With optB86b-vdW on r2SCAN geometries, we obtain for osmium interstitial migration in tungsten silicide (WSi2) [I4/mmm] (remark: not checked against measurements) a migration barrier within the (001) plane of 2.69 eV and a migration barrier in all three dimensions of 2.98 eV.
With r²SCAN, we obtain for beryllium interstitial migration in Ti2AlC [P63/mmc] (remark: not checked against measurements) a migration barrier within the (001) plane of 0.81 eV, an Em (3D), upper bound of 4.19 eV and a dissolution energy of Be at the rate-limiting saddle point (reference: bulk beryllium) of 1.12 eV.
Calculations on bismuth diffusion by exchange with a vacancy in ScAl [Pm-3m] (starting from Bi_Sc + V_Sc, lowest-energy pair with Bi moved to the Al site) with r²SCAN (remark: not checked against measurements; the whole cell distorts, so it may depend on the cell's size; an upper bound; activation energies built on it missed their lab check) yield a migration barrier in all three dimensions of 1.53 eV and a highest transition-state energy among the impurity hops, referenced to the ground-state impurity–vacancy complex of 1.51 eV.
With optB86b-vdW on r2SCAN geometries, we obtain for germanium interstitial migration in ruthenium monosilicide (RuSi) [Pm-3m] (remark: not checked against measurements) a migration barrier within the (100) plane of 0.76 eV, a migration barrier in all three dimensions of 0.76 eV, a dissolution energy of Ge at the rate-limiting saddle point (reference: bulk germanium) of 7.72 eV, an energy of the true interstitial relative to the lowest-energy configuration, in which it occupies a host site of 0.57 eV and an interstitial migration energy Em along a path that never takes a substitutional site of 0.47 eV.
With PBEsol on r2SCAN geometries, we obtain for scandium diffusion by exchange with a vacancy in titanium mononitride (TiN) [Fm-3m] (occupying the Ti lattice site, associated with a missing Ti atom) (remark: not checked against measurements; activation energies built on it missed their lab check) a migration barrier in all three dimensions of 3.97 eV and a highest transition-state energy among the impurity hops, referenced to the ground-state impurity–vacancy complex of 3.97 eV.
With RPBE on r2SCAN geometries, we obtain for niobium diffusion by exchange with a vacancy in Ti2CN [I41/amd] (atomically ordered alloy, impurity substituting for titanium and paired with a vacant titanium site) (remark: not checked against measurements; activation energies built on it missed their lab check) a diffusion barrier along [100] of 4.49 eV, an Em (3D), upper bound of 5.06 eV and a highest transition-state energy among the impurity hops, referenced to the ground-state impurity–vacancy complex of 4.49 eV.
Calculations on gallium diffusion by exchange with a vacancy in tantalum metal (Ta) [Im-3m] (occupying the Ta lattice site, associated with a missing Ta atom) with RPBE on r2SCAN geometries (remark: not checked against measurements) yield a migration barrier in all three dimensions of 0.86 eV, a highest transition-state energy among the impurity hops, referenced to the ground-state impurity–vacancy complex of 0.61 eV and a solute–vacancy binding energy (positive = attractive) of 0.41 eV.
Calculations on diffusion of the interstitial N in bulk RuAl with r²SCAN (remark: this method missed its lab check) yield an Em of 1.97 eV.
Calculations on gold interstitial migration in rock salt magnesia (path: the lowest for long-range travel, charge +1) with r²SCAN (remark: not checked against measurements) yield a migration energy of 0.42 eV, a pressure derivative of the migration barrier, dE_m/dP of 0.4 Å³, a strain derivative of the migration barrier for biaxial strain in the (001) plane (tensile positive), minimum over orientations of -30 meV/%, a biaxial strain sensitivity of the activation energy for migration, (001) plane, tension positive, signed maximum over orientations of 42 meV/%, a (∂Em/∂ε)_min over orientations, uniaxial stress along [110], tension positive of -16 meV/% and a maximum strain derivative of the migration barrier over orientations, uniaxial stress along [110] (tensile strain positive) of 41 meV/%.
Calculations on tantalum interstitial migration in Nb4N3 [I4/mmm] with PBEsol on r2SCAN geometries (remark: not checked against measurements) yield a migration barrier within the (001) plane of 1.05 eV, an Em (3D), upper bound of 3.17 eV, a dissolution energy of Ta at the rate-limiting saddle point (reference: bulk tantalum) of 8.66 eV, an energy of the true interstitial relative to the lowest-energy configuration, in which it occupies a host site of 0.27 eV and an interstitial migration energy Em along a path that never takes a substitutional site of 2.90 eV.
With r²SCAN, we obtain for titanium vacancy diffusion in titanium monocarbide (TiC) [Fm-3m] (diffusion of the material's own atoms) (remark: not checked against measurements; a lower path may be missing; activation energies built on it missed their lab check) a migration barrier in all three dimensions of 4.82 eV.
With RPBE on r2SCAN geometries, we obtain for Ga migration by the vacancy mechanism in Ti2N [P42/mnm] (on Ti's site, paired with a vacancy of Ti) (remark: not checked against measurements; activation energies built on it missed their lab check) a diffusion barrier along [001] of 2.18 eV, an Em (3D), upper bound of 2.32 eV and a highest transition-state energy among the impurity hops, referenced to the ground-state impurity–vacancy complex of 2.18 eV.
Calculations on palladium interstitial migration in ditungsten nitride (W2N) [I41/amd] with RPBE on r2SCAN geometries (remark: not checked against measurements; the host's order may not be its lowest; a lower, disordered structure isn't counted) yield a migration barrier within the (001) plane of 2.08 eV, a migration barrier in all three dimensions of 2.36 eV and a dissolution energy of Pd at the rate-limiting saddle point (reference: bulk palladium) of 7.14 eV.
Calculations on ruthenium interstitial migration in Ta5N6 [P63/mcm] with PBEsol on r2SCAN geometries (remark: not checked against measurements; a lower path may be missing; may be a little too low, as the path may rely on the cell's periodic images) yield a migration barrier within the (001) plane of 3.48 eV, an Em (3D), upper bound of 5.25 eV and a dissolution energy of Ru at the rate-limiting saddle point (reference: bulk ruthenium) of 7.60 eV.
With PBEsol on r2SCAN geometries, we obtain for Ir migration by the vacancy mechanism in Ru [P63/mmc] (on Ru's site, paired with a vacancy of Ru) (remark: not checked against measurements) a migration barrier within the (001) plane of 2.64 eV, an Em (3D), upper bound of 2.75 eV, a highest transition-state energy among the impurity hops, referenced to the ground-state impurity–vacancy complex of 2.64 eV and a solute–vacancy binding energy (positive = attractive) of 0.10 eV.
Calculations on sodium interstitial migration in dimolybdenum nitride (Mo2N) [I41/amd] with optB86b-vdW on r2SCAN geometries (remark: not checked against measurements; the host's order may not be its lowest; the perfect host can distort, which makes this less sure) yield a migration barrier in all three dimensions of 0.62 eV and a dissolution energy of Na at the rate-limiting saddle point (reference: bulk sodium) of 6.95 eV.
Calculations on osmium diffusion by exchange with a vacancy in titanium monosilicide (TiSi) [Pnma] (on the Ti site, paired with a V_Ti, axes b < c < a) with optB86b-vdW on r2SCAN geometries (remark: not checked against measurements; activation energies built on it missed their lab check) yield a diffusion barrier along [010] of 3.22 eV, an Em (3D), upper bound of 3.69 eV and a highest transition-state energy among the impurity hops, referenced to the ground-state impurity–vacancy complex of 2.80 eV.
With optB86b-vdW on r2SCAN geometries, we obtain for Nb migration by the vacancy mechanism in MoSi2 [I4/mmm] (on Mo's site, paired with a vacancy of Mo) (remark: not checked against measurements; a structure wasn't relaxed in its final electronic state; an upper bound; activation energies built on it missed their lab check) a migration barrier within the (001) plane of 5.94 eV, an Em (3D), upper bound of 8.67 eV and a highest transition-state energy among the impurity hops, referenced to the ground-state impurity–vacancy complex of 5.31 eV.
Calculations on niobium diffusion by exchange with a vacancy in hafnium mononitride (HfN) [Fm-3m] (occupying the Hf lattice site, associated with a missing Hf atom) with RPBE on r2SCAN geometries (remark: not checked against measurements; activation energies built on it missed their lab check) yield a migration barrier in all three dimensions of 4.30 eV and a highest transition-state energy among the impurity hops, referenced to the ground-state impurity–vacancy complex of 4.30 eV.
With r2SCAN+rVV10, we obtain for diffusion of the interstitial H along the coincidence interface of tetragonal MoSi2(110) with two sheets of graphene (4:13 surface unit cell match, twist angle 13.9°, graphene strain 2.1% and 1.8%) (remark: the same calculation in r2SCAN missed its lab check; an idealized interface) a diffusion barrier along [-111] of 0.68 eV, an activation energy for in-plane migration normal to [-111] of 0.68 eV, a minimum migration barrier over directions, relative to the bulk value of 0.31 eV and a migration barrier in the easiest direction minus the bulk's, plus the segregation energy of -0.93 eV.
With RPBE on r2SCAN geometries, we obtain for ruthenium interstitial migration in titanium disilicide (TiSi2) [Cmcm] (a < c < b) (remark: not checked against measurements) a diffusion barrier along [100] of 3.12 eV, an upper-bound migration barrier for diffusion in the (010) plane of 3.22 eV, an Em (3D), upper bound of 4.32 eV and a dissolution energy of Ru at the rate-limiting saddle point (reference: bulk ruthenium) of 3.85 eV.
With optB86b-vdW on r2SCAN geometries, we obtain for cadmium diffusion by exchange with a vacancy in niobium metal (Nb) [Im-3m] (occupying the Nb lattice site, associated with a missing Nb atom) (remark: not checked against measurements) a migration barrier in all three dimensions of 0.68 eV, a highest transition-state energy among the impurity hops, referenced to the ground-state impurity–vacancy complex of 0.62 eV and a solute–vacancy binding energy (positive = attractive) of 0.24 eV.
Calculations on diffusion of the pair of substitutional P and a vacancy on Al sites along the Σ3 (112)[1-10] symmetric tilt grain boundary in CsCl-type RhAl with RPBE (remark: not checked against measurements) yield a diffusion barrier along [1-10] of 1.97 eV, a diffusion barrier along [11-1] of 2.19 eV, a minimum migration barrier over directions, relative to the bulk value of -0.16 eV and a migration barrier in the easiest direction minus the bulk's, plus the segregation energy of -0.50 eV.
With r²SCAN, we obtain for vacancy-assisted diffusion of substitutional palladium on tantalum sites in θ-tantalum mononitride (path: the lowest for long-range travel within one plane) (remark: not checked against measurements) a migration energy of 2.65 eV.